| Crystal | Space group | Case | Theory | Remark | Formation energy [eV] |
|---|---|---|---|---|---|
| hexagonal tungsten dioxide | No. 194 | neutral Cu in an interstitial position, 24-atom simulation cell, O-rich chemical potentials | SCAN | doubtful: it includes the strain energy of another functional's geometry | 2.82 |
| hexagonal Ti4InAlC2 | No. 187 | neutral C monovacancy, 32 atoms per supercell, pure elements as reference | LDA | - | 3.35 |
| trigonal GeSi2 | No. 156 | neutral Si monovacancy (site 8 of 8), 48-atom simulation cell, Ge-rich chemical potentials | PET-OMat-S (machine-learned potential) | - | 2.57 |
| CSi3 | P-4m2 | neutral C interstitial, 32-atom cell, Si-rich | PET-MAD-S 1.6 (machine-learned potential) | - | 0.92 |
| cubic Mo6PtAl | No. 200 | neutral Pt monovacancy, 32 atoms per supercell, pure elements as reference | PET-OMAD-S (machine-learned potential) | - | 4.22 |
| CdI2-type hafnium disulfide | - | neutral S monovacancy, 27-atom simulation cell, Hf-rich chemical potentials | LDA | doubtful: it includes the strain energy of another functional's geometry | 1.17 |
| orthorhombic HfTi3C2N2 | No. 25 | neutral N monovacancy (site 1 of 2), 32 atoms per supercell, pure elements as reference | PET-OMAD-S (machine-learned potential) | - | 3.57 |
| α-LiSiNO | - | neutral interstitial Li, 32 atoms per supercell, pure elements as reference | PW91 | doubtful: it includes the strain energy of another functional's geometry | 2.67 |